Computed values

amorphous mixed oxide of indium, gallium and zinc in the atomic proportions 2:2:1, O atom (neighbours In at 2.07 Å (which has 5 O), In at 2.09 Å (6 O), In at 2.12 Å (6 O)), undefected host, quenched structure no. 2, broadening width 1 eV, energies corrected to reproduce the experimental peak in ZnO | r2SCAN with a full core hole (remark: not checked against measurements; a learned potential made the glass) | peak cross-section of the O K-edge absorption (1st of 4 peaks): 0.93 Mb | peak cross-section of the O K-edge absorption (2nd of 4 peaks): 0.75 Mb | peak cross-section of the O K-edge absorption (3rd of 4 peaks): 0.69 Mb | peak cross-section of the O K-edge absorption (4th of 4 peaks): 0.35 Mb
β-Ga₂O₃ (space group #12), Cuᵢ, growth conditions chosen to minimise the dopant's formation energy, Cu chemical potential 0 eV referenced to the element | r2SCAN with HSE06 band edges (remark: a lower state may be missing; an unsure finite-size correction; not checked against measurements) | formation energy with Fermi level at valence band top (charge +3): -2.29 eV